Formula	Space group	Functional	Result
CoNiSi2P2	#160	GGA-PBE	heat of formation -0.26 eV per atom
Ca2OsH6	#225	HSE	calculated smallest direct gap 4.077 eV
Fe4AsPCl2	#99	PBE+D3(BJ)	volume 17.0 Å³/atom
SrPbZrOsO6	I-4	GGA-PBEsol	net magnetic moment μ 0.20 μB/atom